DFT results

| crystal | space group | method | result |
|---|---|---|---|
| CsGaSb2 | C2/c | r2SCAN+rVV10 | first-neighbor distance r(Ga–Sb) 2.71 Å; first-neighbor distance r(Cs–Ga) 3.83 Å |
| manganese iron fluoride (MnFeF5) | C2/c, monoclinic | HSE06 hybrid DFT | calculated direct band gap 2.73 eV |